DFT results

crystal  system  theory  remark  result
hydroxylated m-ZrO2(-111) surface (4.5 bridging OH/nm²)  reaction O-H* + Hf(NMe2)4 → O-Hf(NMe2)3* + HNMe2 (Hf(NMe2)4 = tetrakis(dimethylamido)hafnium) at a full inhibitor layer of acetylacetone (enol) (bound by Hacac + OH* → C5H7O2* + H2O; 3.0 per nm²), 1.33 nm² cell, gas at 10 Pa  transition-state theory on HSE06-D3(BJ)//r2SCAN+rVV10  not checked against measurements; a higher saddle may lie on the way; an unconfirmed saddle; the separated products may be too high; with estimated vibrations  log10 of the net rate per site in s⁻¹ at 150 °C, ignoring competing reactions -35.8; log10 of the net rate per site in s⁻¹ at 250 °C, ignoring competing reactions -30.4; log10 of the net rate per site in s⁻¹ at 350 °C, ignoring competing reactions -26.6
gas-phase reaction SiH3(vinyl) → SiH2 + C2H4  -  transition-state theory on CCSD(T)//PBE0-D3(BJ)  not checked against measurements  decadic logarithm of k∞ in s⁻¹ at a temperature of 200 °C -17.8; decadic logarithm of k∞ in s⁻¹ at a temperature of 300 °C -12.3; decadic logarithm of k∞ in s⁻¹ at a temperature of 400 °C -8.5
bare Ru(0001) slab  bis(ethylcyclopentadienyl)ruthenium adsorbed on a full inhibitor layer of pyridine (bound by pyridine → pyridine*; 2.5 per nm²), 1.57 nm² cell  rev-vdW-DF2//r2SCAN+rVV10  not checked against measurements  E_ads of the molecule (negative = bound) -0.80 eV
the reaction SiH2F2* → SiH2F* + F* on Si-terminated NbSi2(10-12)  -  optB88-vdW//rev-vdW-DF2  the same calculation in rev-vdW-DF2 missed its lab check  intrinsic activation energy of the surface step, from the adsorbed reactant 0.61 eV; apparent activation energy relative to the gas-phase reactant -0.10 eV